First-principles data

| Compound | Space group | Theory | Energy relative to the Ia-3 phase [meV per atom] |
|---|---|---|---|
| monoclinic In2O3 | C2/m, No. 12 | r²SCAN+D4 | 93.10 |